Simulation summary

HSE predicts that an oxygen substitutional on carbon in orthorhombic CV₃ (Cmcm) (1 out of 6) has a substitution energy of -1.2 eV. r2SCAN+SOC predicts that an aluminum substitutional on silicon (site 2 of 3) in β′-Mg₉Si₅ (1 out of 10) has a D(E) averaged from about 0.4 eV below to about 0.4 eV above EF of 0.187 states/eV per atom. r²SCAN gives a tungsten substitutional on niobium in cubic BaHfNaNbO₆ (F4̄3m) (1 out of 4) (remark: doubtful: two programs disagree under PBEsol) a total spin magnetic moment of the cell of 0.333 μ_B. TM gives a silver substitutional on copper (next to 4 Cu, 4 Mg and 4 Pd) in orthorhombic Cu₃Mg₂Pd₃ (Pmmm) (1 out of 12) a D(E) averaged from about 0.4 eV below to about 0.4 eV above EF of 0.254 states/eV per atom.